DFT results

crystal	symmetry	theory	remark	result
Sr6Si2NF	Fm-3m	HSE06 + SOC	-	thermopower of the undoped material at 300 K assuming DOS-proportional scattering -116 μV K⁻¹; thermopower of the undoped material at 600 K assuming DOS-proportional scattering -30 μV K⁻¹; thermopower of the undoped material at 900 K assuming DOS-proportional scattering -6 μV K⁻¹
tetragonal Ir5Sc2SiB2	P4/mbm, #127	r2SCAN + SOC	The undoped crystal's own electrons and holes change the coefficient by 10 μV/K or more up to 10²¹ per cm³ at 300 K, up to 10²¹ at 600 K and up to 10²¹ at 900 K, and the second set's often at heavier doping and lower temperature too. Those values, of which some even have their sign reversed, hang on the overlap, and on giving electrons and holes the same relaxation time. r2SCAN can close a real gap. HSE06 gives these bands no gap	thermopower of the undoped material at 300 K assuming DOS-proportional scattering -25 μV K⁻¹; thermopower of the undoped material at 600 K assuming DOS-proportional scattering -45 μV K⁻¹; thermopower of the undoped material at 900 K assuming DOS-proportional scattering -58 μV K⁻¹
ZrI2	Pmn21	HSE06 + SOC	-	thermopower of the undoped material at 600 K assuming DOS-proportional scattering 290 μV K⁻¹; thermopower of the undoped material at 900 K assuming DOS-proportional scattering 78 μV K⁻¹
triclinic Sb3SeS3	P-1, #2	r2SCAN + SOC	The undoped crystal's own electrons and holes change the coefficient by 10 μV/K or more up to 10²¹ per cm³ at 300 K, up to 10²¹ at 600 K and up to 10²¹ at 900 K, and the second set's often at heavier doping and lower temperature too. Those values, of which some even have their sign reversed, hang on the overlap, and on giving electrons and holes the same relaxation time. r2SCAN can close a real gap. HSE06 gives these bands no gap	thermopower of the undoped material at 300 K assuming DOS-proportional scattering -2 μV K⁻¹; thermopower of the undoped material at 600 K assuming DOS-proportional scattering -10 μV K⁻¹; thermopower of the undoped material at 900 K assuming DOS-proportional scattering -16 μV K⁻¹
hexagonal cesium platinide	P63/mmc, #194	r2SCAN + SOC	The undoped crystal's own electrons and holes change the coefficient by 10 μV/K or more up to 10¹⁸ per cm³ at 900 K, and the second set's often at heavier doping and lower temperature too. Those values hang on the gap, and on giving electrons and holes the same relaxation time. HSE06 gives these bands a gap of 2.17 eV; The holes are so heavy that they may hop rather than move in bands, which the calculation assumes	thermopower of the undoped material at 900 K assuming DOS-proportional scattering -930 μV K⁻¹
tetragonal SnGa2CdAs4	I-42m, #121	HSE06 + SOC	-	thermopower of the undoped material at 300 K assuming DOS-proportional scattering -966 μV K⁻¹; thermopower of the undoped material at 600 K assuming DOS-proportional scattering -476 μV K⁻¹; thermopower of the undoped material at 900 K assuming DOS-proportional scattering -306 μV K⁻¹
hexagonal lithium arsenide	P63/mmc, #194	HSE06 + SOC	-	thermopower of the undoped material at 600 K assuming DOS-proportional scattering -732 μV K⁻¹; thermopower of the undoped material at 900 K assuming DOS-proportional scattering -550 μV K⁻¹
rock-salt lutetium bismuthide	-	r2SCAN + SOC	The undoped crystal's own electrons and holes change the coefficient by 10 μV/K or more up to 10²¹ per cm³ at 300 K, up to 10²¹ at 600 K and up to 10²¹ at 900 K, and the second set's often at heavier doping and lower temperature too. Those values, of which some even have their sign reversed, hang on the overlap, and on giving electrons and holes the same relaxation time. r2SCAN can close a real gap. HSE06 gives these bands no gap	thermopower of the undoped material at 300 K assuming DOS-proportional scattering 1 μV K⁻¹; thermopower of the undoped material at 600 K assuming DOS-proportional scattering 2 μV K⁻¹; thermopower of the undoped material at 900 K assuming DOS-proportional scattering 2 μV K⁻¹
monoclinic GaBa2SbO	P21/m, #11	HSE06 + SOC	-	thermopower of the undoped material at 300 K assuming DOS-proportional scattering -809 μV K⁻¹; thermopower of the undoped material at 600 K assuming DOS-proportional scattering -420 μV K⁻¹; thermopower of the undoped material at 900 K assuming DOS-proportional scattering -286 μV K⁻¹
monoclinic Bi2Te2S	P21/m, #11	HSE06 + SOC	-	thermopower of the undoped material at 300 K assuming DOS-proportional scattering -301 μV K⁻¹; thermopower of the undoped material at 600 K assuming DOS-proportional scattering -171 μV K⁻¹; thermopower of the undoped material at 900 K assuming DOS-proportional scattering -142 μV K⁻¹
Zr2Ni2AlBi	I-42d	HSE06 + SOC	-	thermopower of the undoped material at 600 K assuming DOS-proportional scattering -567 μV K⁻¹; thermopower of the undoped material at 900 K assuming DOS-proportional scattering -401 μV K⁻¹
monoclinic ZnSiP	C2/m, #12	r2SCAN + SOC	The undoped crystal's own electrons and holes change the coefficient by 10 μV/K or more up to 10¹⁹ per cm³ at 300 K, up to 10²⁰ at 600 K and up to 10²⁰ at 900 K, and the second set's often at heavier doping and lower temperature too. Those values, of which some even have their sign reversed, hang on the overlap, and on giving electrons and holes the same relaxation time. r2SCAN can close a real gap. HSE06 gives these bands a gap of 0.37 eV	thermopower of the undoped material at 300 K assuming DOS-proportional scattering -28 μV K⁻¹; thermopower of the undoped material at 600 K assuming DOS-proportional scattering -34 μV K⁻¹; thermopower of the undoped material at 900 K assuming DOS-proportional scattering -26 μV K⁻¹
monoclinic AgAsSe3F6	C2/m, #12	r2SCAN + SOC	-	thermopower of the undoped material at 900 K assuming DOS-proportional scattering -486 μV K⁻¹
tetragonal Bi2RuNiZr2	I-42d, #122	HSE06 + SOC	-	thermopower of the undoped material at 600 K assuming DOS-proportional scattering 13 μV K⁻¹; thermopower of the undoped material at 900 K assuming DOS-proportional scattering -89 μV K⁻¹
AgCd2AlSe4	I-42m	r2SCAN + SOC	-	thermopower of the undoped material at 900 K assuming DOS-proportional scattering -669 μV K⁻¹
hexagonal SnCuDy	P63/mmc, #194	r2SCAN + SOC	The undoped crystal's own electrons and holes change the coefficient by 10 μV/K or more up to 10²¹ per cm³ at 300 K, up to 10²¹ at 600 K and up to 10²¹ at 900 K, and the second set's often at heavier doping and lower temperature too. Those values, of which some even have their sign reversed, hang on the overlap, and on giving electrons and holes the same relaxation time. r2SCAN can close a real gap. In the DFT code and without spin-orbit coupling, HSE06 gives these bands no gap	thermopower of the undoped material at 300 K assuming DOS-proportional scattering 8 μV K⁻¹; thermopower of the undoped material at 600 K assuming DOS-proportional scattering 13 μV K⁻¹; thermopower of the undoped material at 900 K assuming DOS-proportional scattering 15 μV K⁻¹